{"compound": "yttrium aluminum nitride (Y6AlN7)", "space_group": "I4/mmm, no. 139", "method": "r²SCAN", "density [g/cm³]": 5.583, "mean distance to the nearest neighbour [Å]": 2.292, "lattice constant a [Å]": 3.430, "lattice constant c [Å]": 33.30, "mean distance from the Y site to its 6 nearest neighbours [Å]": 2.427}
{"compound": "Sn3S3Se2Te", "space_group": "P3m1, no. 156", "method": "r2SCAN+D3(BJ)", "density [g/cm³]": 5.333, "mean distance to the nearest neighbour [Å]": 2.669, "lattice constant a [Å]": 3.779, "lattice constant c [Å]": 18.57, "mean distance from the Sn site to its first shell of neighbours [Å]": 2.644}
{"compound": "MnGaSn", "space_group": "I4/mmm", "system": "spins alternating (110) planes", "method": "GGA-PBEsol", "density [g/cm³]": 7.895, "mean distance to the nearest neighbour [Å]": 2.612}
{"compound": "Al3GaS4Te2", "space_group": "Cm, no. 8", "method": "r²SCAN", "density [g/cm³]": 3.439, "mean distance to the nearest neighbour [Å]": 2.323, "lattice constant a [Å]": 13.21, "lattice constant b [Å]": 3.840, "lattice constant c [Å]": 11.34, "β of the conventional cell [°]": 116.3}
{"compound": "Au2CdGeS3Te", "space_group": "Cm, no. 8", "method": "HSE", "density [g/cm³]": 6.618, "mean distance to the nearest neighbour [Å]": 2.360, "lattice constant a [Å]": 8.496, "lattice constant b [Å]": 8.043, "lattice constant c [Å]": 7.223, "β of the conventional cell [°]": 125.3}
{"compound": "C4H5PO4S", "space_group": "P-1, no. 2", "method": "rVV10", "density [g/cm³]": 1.683, "mean distance to the nearest neighbour [Å]": 1.267, "lattice constant a [Å]": 7.135, "lattice constant b [Å]": 7.529, "lattice constant c [Å]": 8.305, "mean distance from the P site to its first shell of neighbours [Å]": 1.425}
{"compound": "CoAl2Ga2", "space_group": "C2/m", "method": "r²SCAN", "density [g/cm³]": 5.571, "mean distance to the nearest neighbour [Å]": 2.417, "lattice constant a [Å]": 8.505, "lattice constant b [Å]": 3.674, "lattice constant c [Å]": 9.763, "β of the conventional cell [°]": 99.50}
{"compound": "Pb2CdS2Se", "space_group": "C2/m, no. 12", "method": "HSE", "density [g/cm³]": 7.275, "mean distance to the nearest neighbour [Å]": 2.810, "lattice constant a [Å]": 7.264, "lattice constant b [Å]": 12.45, "lattice constant c [Å]": 7.261, "β of the conventional cell [°]": 111.3}
{"compound": "indium vanadate", "space_group": "I41/a, no. 88", "method": "r²SCAN", "density [g/cm³]": 5.781, "mean distance to the nearest neighbour [Å]": 1.816, "lattice constant a [Å]": 4.910, "lattice constant c [Å]": 10.95, "mean distance from the In site to its 8 nearest neighbours [Å]": 2.285, "expt.": "InVO4 (phase not stated): density 4.61 g/cm³ (crystalline phase)"}
{"compound": "TaTiW2 intermetallic", "space_group": "Fm-3m, no. 225", "method": "r²SCAN", "density [g/cm³]": 15.07, "mean distance to the nearest neighbour [Å]": 2.774, "lattice constant a [Å]": 6.406, "mean distance from the Ti site to its 8 nearest neighbours [Å]": 2.774}
{"compound": "La4SbP2Se", "space_group": "P2/m, no. 10", "method": "r²SCAN", "density [g/cm³]": 5.695, "mean distance to the nearest neighbour [Å]": 3.057, "lattice constant a [Å]": 7.562, "lattice constant b [Å]": 4.372, "lattice constant c [Å]": 7.645, "β of the conventional cell [°]": 109.3}
{"compound": "Ti2WAl2 intermetallic", "space_group": "P4/mbm, no. 127", "method": "GGA-PBEsol", "density [g/cm³]": 7.060, "mean distance to the nearest neighbour [Å]": 2.547, "lattice constant a [Å]": 6.843, "lattice constant c [Å]": 3.351, "mean distance from the Al site to its first shell of neighbours [Å]": 2.488}
{"compound": "silver zinc gallium oxide (AgZn2GaO4)", "space_group": "C2, no. 5", "method": "r²SCAN", "density [g/cm³]": 6.091, "mean distance to the nearest neighbour [Å]": 1.951}
{"compound": "RhCo2Pt2Al5 intermetallic", "space_group": "P4/mmm, no. 123", "method": "r²SCAN", "density [g/cm³]": 9.527, "mean distance to the nearest neighbour [Å]": 2.538, "lattice constant a [Å]": 2.927, "lattice constant c [Å]": 15.18, "mean distance from the Pt site to its 8 nearest neighbours [Å]": 2.657}
{"compound": "Ta2NbW2V4 intermetallic", "space_group": "C2/m, no. 12", "method": "r²SCAN", "density [g/cm³]": 12.20, "mean distance to the nearest neighbour [Å]": 2.654, "lattice constant a [Å]": 13.41, "lattice constant b [Å]": 3.138, "lattice constant c [Å]": 6.998, "β of the conventional cell [°]": 108.4}
{"compound": "Ru9Ir intermetallic", "space_group": "P-6m2, no. 187", "method": "r²SCAN", "density [g/cm³]": 13.43, "mean distance to the nearest neighbour [Å]": 2.641, "lattice constant a [Å]": 2.711, "lattice constant c [Å]": 21.41, "mean distance from the Ir site to its 12 nearest neighbours [Å]": 2.705}
{"compound": "Pt2AgCu2In intermetallic", "space_group": "P3m1, no. 156", "method": "GGA-PBEsol", "density [g/cm³]": 13.59, "mean distance to the nearest neighbour [Å]": 2.638, "lattice constant a [Å]": 4.371, "lattice constant c [Å]": 5.466, "mean distance from the Pt site to its first shell of neighbours [Å]": 2.810}
{"compound": "Zr5S6Te4", "space_group": "P3m1, no. 156", "method": "r2SCAN+D3(BJ)", "density [g/cm³]": 4.948, "mean distance to the nearest neighbour [Å]": 2.652, "lattice constant a [Å]": 3.790, "lattice constant c [Å]": 31.27, "mean distance from the Zr site to its first shell of neighbours [Å]": 2.562}
{"compound": "LiCoFeO3", "space_group": "C2", "method": "r²SCAN", "density [g/cm³]": 5.393, "mean distance to the nearest neighbour [Å]": 1.981, "lattice constant a [Å]": 5.042, "lattice constant b [Å]": 8.605, "lattice constant c [Å]": 5.056, "β of the conventional cell [°]": 107.6}
{"compound": "RuW3C2N2", "space_group": "P3m1, no. 156", "method": "r²SCAN", "density [g/cm³]": 14.08, "mean distance to the nearest neighbour [Å]": 2.107, "lattice constant a [Å]": 2.887, "lattice constant c [Å]": 11.52, "mean distance from the Ru site to its 6 nearest neighbours [Å]": 2.277}
{"compound": "nickel thallium selenide (NiTlSe)", "space_group": "C2/m, no. 12", "method": "r²SCAN", "density [g/cm³]": 8.447, "mean distance to the nearest neighbour [Å]": 2.458, "lattice constant a [Å]": 12.61, "lattice constant b [Å]": 3.559, "lattice constant c [Å]": 6.000, "β of the conventional cell [°]": 92.63}
{"compound": "Zn5HgSiO8", "space_group": "Immm, no. 71", "method": "r²SCAN", "density [g/cm³]": 6.993, "mean distance to the nearest neighbour [Å]": 1.986, "lattice constant a [Å]": 5.958, "lattice constant b [Å]": 6.264, "lattice constant c [Å]": 8.698, "mean distance from the Hg site to its 6 nearest neighbours [Å]": 2.303}
{"compound": "Sr2MgCd3 intermetallic", "space_group": "Cm, no. 8", "method": "r²SCAN", "density [g/cm³]": 5.016, "mean distance to the nearest neighbour [Å]": 3.116, "lattice constant b [Å]": 5.127, "β of the conventional cell [°]": 133.7, "mean distance from the Cd site to its 4 nearest neighbours [Å]": 2.983}
{"compound": "lithium phosphate", "space_group": "P-43m, no. 215", "method": "r²SCAN", "density [g/cm³]": 2.539, "mean distance to the nearest neighbour [Å]": 1.696, "lattice constant a [Å]": 4.231, "mean distance from the Li site to its 4 nearest neighbours [Å]": 1.946, "expt.": "Li3PO4 (lithiophosphate, Pmn21): density 2.46 g/cm³ (measured specific gravity)"}